Simulation summary

According to DD-r2SCANH with spin-orbit coupling, the mercury cadmium beryllium selenide HgCdBe3Se5 in C222_1 has an excess of the least direct gap over the band gap by DD-r2SCANH of 0.00 eV.
At the DD-r2SCANH with spin-orbit coupling level, AlInBeSiP4 in I-4 shows an excess of the least direct gap over the band gap by DD-r2SCANH of 0.00 eV.
According to DD-r2SCANH, ordered K0.5Na0.5F in P6_3/mmc has an excess of the least direct gap over the band gap by DD-r2SCANH of 0.00 eV.
At the DD-r2SCANH with spin-orbit coupling level, the strontium copper oxide SrCu2O4 in I4_1/a shows an excess of the least direct gap over the band gap by DD-r2SCANH of 0.00 eV.
According to DD-r2SCANH with spin-orbit coupling, AlGeTe in R-3m has an excess of the least direct gap over the band gap by DD-r2SCANH of 0.00 eV.
At the DD-r2SCANH with spin-orbit coupling level, Al4ZnAs4Te in I-4 shows an excess of the least direct gap over the band gap by DD-r2SCANH of 0.46 eV.
At the DD-r2SCANH with spin-orbit coupling level, Tl2Si3O7 in P-42_1m shows an excess of the least direct gap over the band gap by DD-r2SCANH of 0.00 eV.
At the DD-r2SCANH with spin-orbit coupling level, the magnesium tin iodide MgSnI4 in P2/m shows an excess of the least direct gap over the band gap by DD-r2SCANH of 0.26 eV.